DFT results

TiTl2 [R-3m], double counting: fixed, bands: r2scan, kelvin: 600
functional: r2SCAN+DMFT at 600 K with a fixed double counting, paramagnetic
paramagnet's gap by DMFT: 0.0 eV
mass enhancement by DMFT: 1.38
paramagnet's largest lasting local moment along one axis by DMFT: 0.40 μB
largest instantaneous local moment along one axis by DMFT: 1.70 μB